PBEsol gives NaScTi2O6 (space group R3, rhombohedral) (on the lattice of NaScPb2O6) (remark: doubtful) an electron effective mass m* of 2.78 m_0.
TM gives KHCl2 (space group I4/mcm, tetragonal) an electron effective mass m* of 0.42 m_0.
r2SCAN+rVV10 gives ordered Sc0.25Ga0.5Al0.25N (space group Pmm2, orthorhombic) an electron effective mass m* of 0.29 m_0.
PBEsol predicts that Mg6Te5Se (space group C2/m) (remark: doubtful) has an electron effective mass m* of 0.22 m_0.
PBEsol gives Rb4MoS4 (space group P-43m) (+2.4% shear strain between [110] and [001]) (remark: doubtful: the gap is so narrow that the bands may be inverted) an electron effective mass m* of 0.93 m_0.
PBEsol predicts that UBi2O6 (space group P-3m1, trigonal) has an electron effective mass m* of 4.15 m_0.
vdW-DF2 predicts that ordered Al0.5Ga0.5Se (space group Cm, monoclinic) has an electron effective mass m* of 0.16 m_0.
r2SCAN+SOC gives KYS2 (space group R-3m, rhombohedral) an electron effective mass m* of 0.55 m_0.
HSE06 gives Pb3Cd3S2Se4 (space group P-3m1, trigonal) an electron effective mass m* of 0.20 m_0.
GLLB-SC gives GaSbSe (space group Cm, monoclinic) (at 4 GPa) an electron effective mass m* of 0.51 m_0.
PBEsol predicts that BaCF (space group C2/m, monoclinic) (+4.5% shear strain between [100] and [010]) has an electron effective mass m* of 0.89 m_0.
PBEsol gives Lu2Si2O7 (space group C2/m) (at 3 GPa) an electron effective mass m* of 0.46 m_0.
BLYP gives Pb2ScBiSn2O9 (space group Cmmm) an electron effective mass m* of 0.45 m_0.
HSE06 predicts that lithium orthothiostannate (space group I-42m, tetragonal) has an electron effective mass m* of 0.50 m_0.
r²SCAN predicts that BaIn2O4 (space group P21/m, monoclinic) (+0.8% biaxial strain in the (100) plane) has an electron effective mass m* of 0.33 m_0.
r2SCAN+rVV10 predicts that C6H18SSi2 (space group C2/c, monoclinic) (at 8 GPa) has an electron effective mass m* of 0.57 m_0.